{"compound": "Ni", "space_group": "Fm-3m", "method": "PBE", "density [g/cm³]": 8.969, "mean distance to the nearest neighbour [Å]": 2.486, "lattice constant a [Å]": 3.516, "mean distance from the Ni site to its 12 nearest neighbours [Å]": 2.486, "experimental value": "density = 8.9 g/cm³ (fibre), a = 3.524 Å (cubic)"}
{"compound": "AlAgTa6", "space_group": "Pm-3", "system": "(001)-plane biaxial strain: +0.75%", "method": "LDA", "density [g/cm³]": 14.95, "mean distance to the nearest neighbour [Å]": 2.630, "shortest distance from Al to its first shell of neighbours [Å]": 2.854, "longest distance from Al to its first shell of neighbours [Å]": 2.878, "strain normal to the (001) plane [%]": -0.518}
{"compound": "Sn2Al2Ni7", "space_group": "P-6m2", "method": "PBEsol", "density [g/cm³]": 8.098, "mean distance to the nearest neighbour [Å]": 2.394, "lattice constant a [Å]": 4.111, "lattice constant c [Å]": 9.837, "mean distance from the Sn site to its 10 nearest neighbours [Å]": 2.602}
{"compound": "Ge11Sn3", "space_group": "Cm", "method": "r2SCAN", "density [g/cm³]": 5.412, "mean distance to the nearest neighbour [Å]": 2.497, "lattice constant a [Å]": 13.76, "lattice constant b [Å]": 4.149, "lattice constant c [Å]": 12.48, "β of the conventional cell [°]": 95.79}
{"compound": "Ga4SbAs3", "space_group": "P-43m", "method": "PBEsol", "density [g/cm³]": 5.376, "mean distance to the nearest neighbour [Å]": 2.490, "lattice constant a [Å]": 5.781, "mean distance from the Sb site to its 4 nearest neighbours [Å]": 2.587}
{"compound": "HfPb4O6", "space_group": "R-3c", "method": "PBE", "density [g/cm³]": 9.804, "mean distance to the nearest neighbour [Å]": 2.281, "lattice constant a [Å]": 10.26, "lattice constant c [Å]": 12.29, "mean distance from the Pb site to its first shell of neighbours [Å]": 2.770}
{"compound": "AlBAs2", "space_group": "C2/m", "method": "rev-vdW-DF2", "density [g/cm³]": 4.225, "mean distance to the nearest neighbour [Å]": 2.104, "lattice constant a [Å]": 12.57, "lattice constant b [Å]": 3.636, "lattice constant c [Å]": 6.537, "β of the conventional cell [°]": 99.25}
{"compound": "SnSiC2", "space_group": "P3m1", "system": "P3m1 site ordering, fraction of unlike pairs = 38%", "method": "PBE", "density [g/cm³]": 5.306, "mean distance to the nearest neighbour [Å]": 1.973, "lattice constant a [Å]": 3.346, "lattice constant c [Å]": 22.05}
{"compound": "SnAl2CaO6", "space_group": "R32", "method": "r2SCAN", "density [g/cm³]": 5.135, "mean distance to the nearest neighbour [Å]": 1.936, "lattice constant a [Å]": 5.202, "lattice constant c [Å]": 12.78, "mean distance from the Ca site to its 3 nearest neighbours [Å]": 2.231}
{"compound": "CuTa", "space_group": "P-6m2", "method": "PBEsol", "density [g/cm³]": 13.50, "mean distance to the nearest neighbour [Å]": 2.762, "lattice constant a [Å]": 2.762, "lattice constant c [Å]": 4.554, "mean distance from the Ta site to its 12 nearest neighbours [Å]": 2.771}
{"compound": "Pt2Si", "space_group": "Pnma", "method": "PBEsol", "density [g/cm³]": 16.02, "mean distance to the nearest neighbour [Å]": 2.360, "lattice constant a [Å]": 6.431, "lattice constant b [Å]": 3.654, "lattice constant c [Å]": 7.382, "mean distance from the Pt site to its 13 nearest neighbours [Å]": 2.841, "experimental value": "Pt2Si (I4/mmm): density = 16.268 g/cm³ (X-ray)"}
{"compound": "InGa5N6", "space_group": "P2/m", "method": "PBEsol", "density [g/cm³]": 7.601, "mean distance to the nearest neighbour [Å]": 2.109, "lattice constant a [Å]": 5.279, "lattice constant b [Å]": 3.039, "lattice constant c [Å]": 7.456, "β of the conventional cell [°]": 90.02}